Compound, System, Method, Remark, Stiffness matrix element C44 [GPa], Stiffness matrix element C55 [GPa], Stiffness matrix element C66 [GPa]
polar orthorhombic (Pca21) ZrO2 with Y on 12.5% of the cation sites and compensating vacancies on 3.12% of the O sites, "(001) film at 0% biaxial strain, one quasi-random Zr28Y4O62 cell, single domain, axis 1 the long one and 3 along the polarization as counted from fluorite", DFT (r2SCAN), not checked against measurements; a more distorted form of the stress-free polar phase is lower, 71, 65, 96
"HfO2 (polar orthorhombic, No. 29) doped with Ca and W on 6.25% and 6.25% of the cation sites respectively", "cell and ions relaxed to zero stress, single Hf28Ca2W2O64 SQS cell, single-domain state, 1 along the long axis, 3 along P measured from the fluorite phase", r2SCAN+rVV10, not checked against measurements, 91, 90, 129
"HfO2 in the polar orthorhombic Pca2_1 structure with Y replacing 6.25% and Ce replacing 3.12% of the cations, charge-balanced by vacancies on 1.56% of the O sites", "cell and ions relaxed to zero stress, single Hf29Y2CeO63 SQS cell, single-domain state, 1 along the long axis, 3 along P measured from the fluorite phase", DFT (r2SCAN), not checked against measurements, 87, 80, 116